Calculated properties

Formula, System, Method, Remark, "Lowest removal energy found among the sites, with any ligands supplied by the surface [eV]"
Ge(111) with a full top-site H termination (one H per top Ge atom) after adsorbing 6.4 H per nm², "removal of one surface atom as GeH4(g), cell area 1.25 nm²", rev-vdW-DF2//r2SCAN+rVV10, "not checked against measurements; a rebuilt layer, which a real surface needn't reach; an upper bound", 0.65
"hydroxylated α-Al2O3(1-102), with 4.1 terminal OH and 4.1 bridging OH per nm², after adsorbing 0.8 HCl per nm²", "removal of one surface atom as H2O(g), 1.22 nm² cell", HSE06//r2SCAN+rVV10, not checked against measurements; an upper bound; the starting surface has a lower form, 1.52
"TiSi2(C54)(001), rearranged from the bare surface, at 15.3 adsorbed O per nm²", "removal of one surface atom as TiO2(g), cell area 1.57 nm²", r2SCAN+rVV10, "not checked against measurements; a rebuilt layer, which a real surface needn't reach; an upper bound", 8.67
(111)-oriented bixbyite Y2O3 hydroxylated to 3.1 bridging OH per nm² and then covered with 4.1 adsorbed HCl per nm², "removal of one surface atom as H2O(g), cell area 1.94 nm²", rev-vdW-DF2//r2SCAN+rVV10, "not checked against measurements; a rebuilt layer, which a real surface needn't reach; an upper bound", 0.59
"initially bare Ag(111), after adsorbing 27.8 O per nm²", "removal of one surface atom as AgO(g), 0.86 nm² cell", RPBE//r2SCAN+rVV10, "not checked against measurements; a rebuilt layer, which a real surface needn't reach; an upper bound; the slab may be too thin", 2.97
"gold (100) surface, bare before adsorption, with 0.7 × 10¹⁴ F atoms/cm² adsorbed", "removal of one surface atom as AuF(g), cell area 1.34 nm²", r2SCAN+rVV10, not checked against measurements; an upper bound, 4.18
β-Si3N4(10-10) with 13.6 × 10¹⁴ H atoms/cm² adsorbed on the previously clean surface, "removal of one surface atom as NH3(g), cell area 1.32 nm²", r2SCAN+rVV10, "not checked against measurements; a rebuilt layer, which a real surface needn't reach; an upper bound", 0.39
initially bare TiO2-terminated tetragonal SrTiO3(001) surface with 2 F in place of each of 7.4 O per nm², "removal of one surface atom as SrF2(g), cell area 1.21 nm²", RPBE//r2SCAN+rVV10, "not checked against measurements; a rebuilt layer, which a real surface needn't reach; an upper bound; the slab may be too thin", 3.05
"F adsorbed on clean cubic TaN(100), coverage 10.4 nm⁻²", "removal of one surface atom as NF3(g), cell area 0.77 nm²", rev-vdW-DF2//r2SCAN+rVV10, not checked against measurements; an upper bound; r2SCAN+rVV10's magnetism here may be an artefact; the starting surface has a lower form, 13.40
"Br-terminated Si(100)-(2×1), one Br per dimer atom, after substituting F for 1.7 Br per nm²", "removal of one surface atom as SiF(g), cell area 1.18 nm²", rev-vdW-DF2//r2SCAN+rVV10, not checked against measurements; an upper bound, 5.64
"GaN(0001) at 3 F per 4 top-layer Ga, in which 5.7 N atoms per nm² have each been replaced by 3 F", "removal of one surface atom as GaF3(g), cell area 1.05 nm²", RPBE//r2SCAN+rVV10, "not checked against measurements; a rebuilt layer, which a real surface needn't reach; an upper bound; the polar slab has an unscreened field", 0.38
"initially bare GaAs(110), after adsorbing 8.9 H per nm²", "removal of one surface atom as GaH3(g), 1.35 nm² cell", HSE06//r2SCAN+rVV10, not checked against measurements; an upper bound, 4.75